Calculated properties

Q: What does HSE06 with spin–orbit coupling give for the Si₁₋ₓGeₓ (x = 0.25)/Si₁₋ₓGeₓ (x = 0.0625) heterojunction, pseudomorphic on Si(110)?
A: The electron barrier from the first layer into the second is -0.0461 eV, the hole barrier from the first layer into the second is 0.207 eV, the calculated first layer's gap is 0.907 eV and the calculated second layer's gap is 1.07 eV.